At the harmonic transition-state theory on RPBE//rev-vdW-DF2 level, CH3C(N)NC(CH2)CH2O* → CH3C(N)NC(CH2)CHO* + H* on Cu(111) shows a log10(k1/s⁻¹), forward step, T = 200 °C of 5.1, a log10(k1/s⁻¹), forward step, T = 300 °C of 6.6, a log10(k1/s⁻¹), forward step, T = 400 °C of 7.6 and a log10 of the backward rate constant in site⁻¹ s⁻¹ at 300 °C and unit coverages of 9.7. According to harmonic transition-state theory on optB88-vdW//rev-vdW-DF2, the reaction CH3C(CH2)C(CH2)CH2* → CH2C(CH2)C(CH2)CH2* + H* on Al-terminated RuAl(100) (remark: the same calculation in rev-vdW-DF2 missed its lab check on barriers; the barrier may be too low, as DFT didn't follow the whole path) has a log10(k1/s⁻¹), forward step, T = 200 °C of 4.1, a log10(k1/s⁻¹), forward step, T = 300 °C of 5.6, a log10(k1/s⁻¹), forward step, T = 400 °C of 6.7 and a log10 of the backward rate constant in site⁻¹ s⁻¹ at 300 °C and unit coverages of 2.9. At the harmonic transition-state theory on RPBE//rev-vdW-DF2 level, the reaction Mo(HCl)NCl* → MoNCl* + HCl* on Mo/N-terminated β-Mo2N(001) shows a log10(k1/s⁻¹), forward step, T = 200 °C of 5.9, a log10(k1/s⁻¹), forward step, T = 300 °C of 7.1, a log10(k1/s⁻¹), forward step, T = 400 °C of 7.9 and a log10 of the backward rate constant in site⁻¹ s⁻¹ at 300 °C and unit coverages of 6.8. At the harmonic transition-state theory on r2SCAN+rVV10//rev-vdW-DF2 level, the surface reaction NHN_ads → N2_ads + H_ads on HfN(100), Hf/N termination (remark: the same calculation in rev-vdW-DF2 missed its lab check on barriers; the program warned about an electronic state) shows a log10(k1/s⁻¹), forward step, T = 200 °C of 5.1, a log10(k1/s⁻¹), forward step, T = 300 °C of 6.5, a log10(k1/s⁻¹), forward step, T = 400 °C of 7.5 and a log10 of the backward rate constant in site⁻¹ s⁻¹ at 300 °C and unit coverages of 1.9. At the harmonic transition-state theory on optB88-vdW//rev-vdW-DF2 level, NHN* → N2* + H* on Ru(0001) (remark: the same calculation in rev-vdW-DF2 missed its lab check on barriers) shows a log10(k1/s⁻¹), forward step, T = 200 °C of 5.5, a log10(k1/s⁻¹), forward step, T = 300 °C of 6.9, a log10(k1/s⁻¹), forward step, T = 400 °C of 8.0 and a log10 of the backward rate constant in site⁻¹ s⁻¹ at 300 °C and unit coverages of -2.5. At the harmonic transition-state theory on r2SCAN+rVV10//rev-vdW-DF2 level, SiBr3CH3(ads) → SiBr2CH3(ads) + Br(ads) on Si-terminated NbSi2(10-12) (remark: the same calculation in rev-vdW-DF2 missed its lab check on barriers; the surface itself rearranges) shows a log10(k1/s⁻¹), forward step, T = 200 °C of 9.2, a log10(k1/s⁻¹), forward step, T = 300 °C of 9.8, a log10(k1/s⁻¹), forward step, T = 400 °C of 10.2, a log10 of the backward rate constant in site⁻¹ s⁻¹ at 300 °C and unit coverages of -1.1 and a base-10 logarithm of the reactive sticking coefficient at 300 °C of -3.1. At the harmonic transition-state theory on RPBE//rev-vdW-DF2 level, the reaction SiF* + H* → HF* + Si* on Si-terminated hexagonal MoSi2(10-11) shows a log10 of the forward rate constant in site⁻¹ s⁻¹ at 200 °C and unit coverages of -7.5, a log10 of the forward rate constant in site⁻¹ s⁻¹ at 300 °C and unit coverages of -3.8, a log10 of the forward rate constant in site⁻¹ s⁻¹ at 400 °C and unit coverages of -1.3 and a log10 of the backward rate constant in site⁻¹ s⁻¹ at 300 °C and unit coverages of 6.7. At the harmonic transition-state theory on RPBE//rev-vdW-DF2 level, the reaction Ir(acac)3* → Ir(CH3C(O)CC(CH3)O)(acac)2* + H* on Ir(111) (acac: acetylacetonate) (remark: the reactant is unbound in this method, so this means little) shows a log10(k1/s⁻¹), forward step, T = 200 °C of 9.0, a log10(k1/s⁻¹), forward step, T = 300 °C of 9.8 and a log10(k1/s⁻¹), forward step, T = 400 °C of 10.4. According to harmonic transition-state theory on RPBE//rev-vdW-DF2, breakdown of Al(C2H5)2 already adsorbed on Al-terminated θ-CuAl2(001) into co-products Al(C2H5)* and C2H5* has a log10(k1/s⁻¹), forward step, T = 200 °C of 12.1, a log10(k1/s⁻¹), forward step, T = 300 °C of 12.2, a log10(k1/s⁻¹), forward step, T = 400 °C of 12.2 and a log10 of the backward rate constant in site⁻¹ s⁻¹ at 300 °C and unit coverages of 8.0. At the harmonic transition-state theory on r2SCAN+rVV10//rev-vdW-DF2 level, Si2H6(ads) → 2 SiH3(ads) on Rh(111) with 4.0 preadsorbed Cl atoms per nm² (1.01 nm² cell) (remark: the same calculation in rev-vdW-DF2 missed its lab check on clean surfaces' barriers; it may split as it lands; the path may rise further; only an estimate, as no saddle converged; the slab's lower magnetic state isn't used; further bonds break past the saddle) shows a log10(k1/s⁻¹), forward step, T = 200 °C of 11.7, a log10(k1/s⁻¹), forward step, T = 300 °C of 11.7 and a log10(k1/s⁻¹), forward step, T = 400 °C of 11.7. According to harmonic transition-state theory on optB88-vdW//rev-vdW-DF2, the surface reaction NH3* + Cl* → NH2* + HCl* on the Ru/Si-terminated (110) surface of CsCl-type RuSi (remark: the same calculation in rev-vdW-DF2 missed its lab check on barriers) has a log10 of the forward rate constant in site⁻¹ s⁻¹ at 200 °C and unit coverages of -0.7, a log10 of the forward rate constant in site⁻¹ s⁻¹ at 300 °C and unit coverages of 1.5, a log10 of the forward rate constant in site⁻¹ s⁻¹ at 400 °C and unit coverages of 3.0 and a log10 of the backward rate constant in site⁻¹ s⁻¹ at 300 °C and unit coverages of 10.8. According to harmonic transition-state theory on rev-vdW-DF2, RhCl(CO)2* + SiCl3* → Rh(CO)2* + SiCl4* on Si-terminated RhSi(011) (MnP-type, b < a < c) (remark: this method missed its lab check on barriers; the path may rise further; only an estimate, as no saddle converged) has a log10 of the forward rate constant in site⁻¹ s⁻¹ at 200 °C and unit coverages of 6.0, a log10 of the forward rate constant in site⁻¹ s⁻¹ at 300 °C and unit coverages of 7.5, a log10 of the forward rate constant in site⁻¹ s⁻¹ at 400 °C and unit coverages of 8.6 and a log10 of the backward rate constant in site⁻¹ s⁻¹ at 300 °C and unit coverages of 13.1.